Computed values

(11-20) VZrCN surface (space group No. 166), 4.6-Å-thick slab / DFT-r2SCAN / average DOS within approximately ±0.2 eV of the Fermi level 0.408 states/eV per atom
YInAlN3 (space group P21), Ca substituting for Y, 1 in 6 / revPBE0 / computed largest gap near E_F 1.763 eV / computed electronic gap between occupied and empty levels 1.724 eV / cell spin magnetic moment 1 μ_B / maximum site-projected spin moment 0.616 μ_B
CaCo2Si2 (space group No. 139) / HSEsol / computed band gap 0.00 eV
(10-10) Ti3Ni3Ge2Si surface (space group No. 189), 10.7-Å-thick slab / DFT-r2SCAN / work function φ 3.71 eV
Al5NAs4 (space group No. 8), neutral Al vacancy (site 1 of 5), relative to the pure elements, supercell of 30 atoms / DFT-PBEsol (remark: doubtful) / defect formation enthalpy ΔH_f 3.48 eV
SrGe2I3Br3 (space group No. 8) / PET-MAD-S 1.6 (machine-learned potential) (remark: doubtful: it includes the strain energy of another functional's geometry) / energy relative to the composition-weighted average of SrGe2Br6 and SrGe2I6 in their C2/m forms 2.035 meV/atom
In2Al4N5As (space group No. 156), neutral interstitial Al, supercell of 48 atoms / DFT-HSE06 / computed electronic gap between occupied and empty levels 0.000 eV
Ta2W2C3Si (space group C2/m), (010) surface, 4.6 Å film / DFT-r2SCAN / work function φ 4.55 eV
Ti3RhCo8 (space group No. 10) / DFT-r2SCAN (remark: doubtful: two programs disagree under PBEsol) / magnetic moment 0.71 μB per atom
(110) CuGeP2 surface (space group No. 122), 3.7-Å-thick slab / DFT-PBEsol / average DOS within approximately ±0.2 eV of the Fermi level 0.633 states/eV per atom
(010) ordered In0.75Ga0.25P0.25Sb0.75 surface (space group No. 8), 8.8-Å-thick slab / DFT-HSE06 / ionization potential 5.08 eV
NbVI6 (space group No. 162) / r2SCAN0 (remark: doubtful) / computed largest gap near E_F 2.000 eV / computed electronic gap between occupied and empty levels 2.000 eV
(110) B1 indium monoarsenide surface, 4.0-Å-thick slab / DFT-PBEsol / work function φ 4.69 eV [experiment: InAs (F-43m): work function = 4.9 eV (single crystal, (110) face, cleaved facet)]
FeCo4Pd3Pt3Cu (space group No. 6) / DFT-HSE06 (remark: doubtful: the cell isn't fully relaxed) / magnetic moment 1.21 μB per atom
(100) V3Co7 surface (space group No. 12), 18.6-Å-thick slab / DFT-r2SCAN (remark: doubtful: the cells may be in different spin or electronic states, so their differences needn't come from the stated change) / surface energy σ 2.99 J/m^2
Hf3CSb (space group No. 63), B substitutional on C, on 1 of 6 sublattice sites / rMS-RPBEl / average DOS within approximately ±0.4 eV of the Fermi level 0.421 states/eV per atom
InGeO3 (space group P-31m), Sb substituting for Ge, 1 in 6 / MACE-MPA-0 (machine-learned potential) / energy of substitution 0.52 eV
(100) YZnGa3 surface (space group No. 107), 6.2-Å-thick slab / DFT-PBEsol (remark: doubtful) / average DOS within approximately ±0.2 eV of the Fermi level 0.588 states/eV per atom
Rh2O3(II)-type gallium sesquioxide / DFT-HSE06 / computed band gap 4.32 eV [experiment: Ga2O3 (β, C2/m): band gap = 4.85 eV (approximate)]
Y6AsP4Bi (space group No. 12) / DFT-HSE06 / average DOS within approximately ±0.4 eV of the Fermi level 0.080 states/eV per atom
Ni2SiO4 (space group Fd-3m), Ti substituting for Si, 1 in 4 / DFT-PBEsol / energy of substitution -0.95 eV
(100) AgBiSTe surface (space group No. 129), 7.0-Å-thick slab / DFT-PBEsol / computed band gap 0.00 eV
(11-20) CoNiCu6 surface (space group No. 156), 5.0-Å-thick slab / DFT-r2SCAN / average DOS within approximately ±0.2 eV of the Fermi level 0.519 states/eV per atom / spin polarisation in the vicinity of the Fermi level -29.89 % / maximum site-projected spin moment 2.089 μ_B
C15 YCo2 / DFT-r2SCAN / average DOS within approximately ±0.4 eV of the Fermi level 0.845 states/eV per atom / spin polarisation in the vicinity of the Fermi level -58.49 % / maximum site-projected spin moment 1.413 μ_B